Computed values

With r²SCAN, we obtain for Co6GeSi [No. 123] a bulk modulus of 213 GPa. Calculations on Ga4SbP3 [No. 38] with r2SCAN+rVV10 yield a bulk modulus of 78 GPa. Calculations on La3Ru2Ge4 (lanthanum ruthenium germanide) [No. 12] with r2SCAN+rVV10 yield a bulk modulus of 94 GPa. Calculations on Cd8Zn23CoTe32 (cadmium zinc cobalt telluride) [No. 111] with PBEsol yield a bulk modulus of 48 GPa.